DFT results

Q: What does r2SCAN+rVV10 with HSE06 band edges give for cubic SrF2(111) on rhombohedral KHoS2(0001) (remark: 4f levels left out)?
A: The ΔE_v (SrF2 relative to KHoS2) is -6.31 eV and the ΔE_c (SrF2 relative to KHoS2) is -0.415 eV.

Q: What does r2SCAN+rVV10 with HSE06 band edges give for P4/nmm BiOF(001) on Fd-3m Ge(100)?
A: The ΔE_v (BiOF relative to Ge) is -3.55 eV and the ΔE_c (BiOF relative to Ge) is -0.0191 eV.

Q: What does r2SCAN+rVV10 with HSE06 band edges give for hexagonal CdSe(10-10) on cubic Mg2Sn(111)?
A: The ΔE_v (CdSe relative to Mg2Sn) is -1.49 eV and the ΔE_c (CdSe relative to Mg2Sn) is -0.0698 eV.

Q: What does r2SCAN+rVV10 with HSE06 band edges give for orthorhombic BiVO4(010) on cubic Si(110)?
A: The ΔE_v (BiVO4 relative to Si) is -2.63 eV and the ΔE_c (BiVO4 relative to Si) is -0.199 eV.

Task: estimate the r2SCAN+rVV10 with HSE06 band edges result for cubic TlBr(110) on α-SrTa2O6(100).
Answer: ΔE_v (TlBr relative to SrTa2O6) 2.04 eV and ΔE_c (TlBr relative to SrTa2O6) -0.915 eV

Task: estimate the r2SCAN+rVV10 with HSE06 band edges result for cubic ZnTe(110) on cubic GeTe(110).
Answer: ΔE_v (ZnTe relative to GeTe) -0.629 eV and ΔE_c (ZnTe relative to GeTe) 1.12 eV

Task: estimate the r2SCAN+rVV10 with HSE06 band edges result for NaCl-type KH(110) on orthorhombic AlGaN2(100) [wurtzite (11-20)].
Answer: ΔE_v (KH relative to AlGaN2) -0.684 eV and ΔE_c (KH relative to AlGaN2) -0.566 eV

Task: estimate the r2SCAN+rVV10 with HSE06 band edges result for palmierite-type Sr3V2O8(0001) on hexagonal MoSe2(0001).
Answer: ΔE_v (Sr3V2O8 relative to MoSe2) -0.550 eV and ΔE_c (Sr3V2O8 relative to MoSe2) 3.28 eV

Q: What does r2SCAN+rVV10 with HSE06 band edges give for cubic BaF2(110) on orthorhombic ScAlO3(001)?
A: The ΔE_v (BaF2 relative to ScAlO3) is -3.42 eV and the ΔE_c (BaF2 relative to ScAlO3) is -1.12 eV.

Task: estimate the r2SCAN+rVV10 with HSE06 band edges result for anti-Ruddlesden-Popper Na4OI2(001) on chalcopyrite AgInTe2(001).
Answer: ΔE_v (Na4OI2 relative to AgInTe2) 0.156 eV and ΔE_c (Na4OI2 relative to AgInTe2) 3.08 eV

Q: What does r2SCAN+rVV10 with HSE06 band edges give for P21/c La2Si2O7(011) on P63/mmc MoS2(0001)?
A: The ΔE_v (La2Si2O7 relative to MoS2) is -0.198 eV and the ΔE_c (La2Si2O7 relative to MoS2) is 5.30 eV.

Task: estimate the r2SCAN+rVV10 with HSE06 band edges result for cubic Cs2PtCl6(110) on cubic ZnSe(110).
Answer: ΔE_v (Cs2PtCl6 relative to ZnSe) -1.56 eV and ΔE_c (Cs2PtCl6 relative to ZnSe) -0.746 eV

Task: estimate the r2SCAN+rVV10 with HSE06 band edges result for monoclinic LaTaO4(100) on cubic GaP(110).
Answer: ΔE_v (LaTaO4 relative to GaP) -3.03 eV and ΔE_c (LaTaO4 relative to GaP) -0.246 eV

Task: estimate the r2SCAN+rVV10 with HSE06 band edges result for cubic ZrO2(110) on cubic TiCoSb(110).
Answer: ΔE_v (ZrO2 relative to TiCoSb) -3.27 eV and ΔE_c (ZrO2 relative to TiCoSb) 0.322 eV

Task: estimate the r2SCAN+rVV10 with HSE06 band edges result for Pmn21 Cu2MgSiS4(110) on P63/mmc BaAgSb(10-12).
Answer: ΔE_v (Cu2MgSiS4 relative to BaAgSb) -1.84 eV and ΔE_c (Cu2MgSiS4 relative to BaAgSb) 0.910 eV

Q: What does r2SCAN+rVV10 with HSE06 band edges give for rhombohedral IrF3(10-14) on cubic GaAs(110)?
A: The ΔE_v (IrF3 relative to GaAs) is -0.366 eV and the ΔE_c (IrF3 relative to GaAs) is 1.56 eV.

Task: estimate the r2SCAN+rVV10 with HSE06 band edges result for rhombohedral MoS2(0001) on cubic Si(100).
Answer: ΔE_v (MoS2 relative to Si) -0.221 eV and ΔE_c (MoS2 relative to Si) 0.0744 eV

Q: What does r2SCAN+rVV10 with HSE06 band edges give for tetragonal SrHCl(001) on TiO2(100) (P42/mnm)?
A: The ΔE_v (SrHCl relative to TiO2) is 1.54 eV and the ΔE_c (SrHCl relative to TiO2) is 3.20 eV.

Q: What does r2SCAN+rVV10 with HSE06 band edges give for cubic CaF2(111) on hexagonal MoS2(0001)?
A: The ΔE_v (CaF2 relative to MoS2) is -4.16 eV and the ΔE_c (CaF2 relative to MoS2) is 3.88 eV.

Task: estimate the r2SCAN+rVV10 with HSE06 band edges result for monoclinic As2Te3(001) on monoclinic BiVO4(110).
Answer: ΔE_v (As2Te3 relative to BiVO4) 2.26 eV and ΔE_c (As2Te3 relative to BiVO4) -0.209 eV

Task: estimate the r2SCAN+rVV10 with HSE06 band edges result for t-HfO2(100) on monoclinic BiVO4(010), lattice match 2.
Answer: ΔE_v (HfO2 relative to BiVO4) -0.357 eV and ΔE_c (HfO2 relative to BiVO4) 2.81 eV

Task: estimate the r2SCAN+rVV10 with HSE06 band edges result for cubic ZnTe(100) on cubic MnO(100).
Answer: ΔE_v (ZnTe relative to MnO) 0.895 eV and ΔE_c (ZnTe relative to MnO) -0.0808 eV

Q: What does r2SCAN+rVV10 with HSE06 band edges give for hexagonal MoSe2(0001) on rhombohedral NaInSe2(11-20)?
A: The ΔE_v (MoSe2 relative to NaInSe2) is 0.396 eV and the ΔE_c (MoSe2 relative to NaInSe2) is 0.0155 eV.

Task: estimate the r2SCAN+rVV10 with HSE06 band edges result for cubic CdTe(100) on tetragonal CaHI(001).
Answer: ΔE_v (CdTe relative to CaHI) 1.69 eV and ΔE_c (CdTe relative to CaHI) -0.928 eV